Simulation summary

| formula | space group | case | functional | remark | impurity–vacancy binding energy (positive if attractive) [eV] |
|---|---|---|---|---|---|
| hexagonal TaN | P-62m | vacancy-mediated migration of In, substitutional on the Ta site, paired with V_Ta | optB86b-vdW on r2SCAN geometries | not checked against measurements; may not be converged with the cell's size | -0.28 |
| NbC | Fm-3m | Pd migration by the vacancy mechanism, on Nb's site, paired with a vacancy of Nb | r2SCAN meta-GGA | not checked against measurements | 0.11 |